Calculated properties

DFT (r2SCAN) gives La$_2$Ni$_2$O$_5$ (C2/c, No. 15) a min. La–1NN distance of 2.390 Å and a first-shell La bond distance (max.) of 3.070 Å.

DFT (r2SCAN) gives LaPt$_4$CuGa$_2$ (C2/m, No. 12) a min. La–1NN distance of 3.121 Å and a first-shell La bond distance (max.) of 3.121 Å.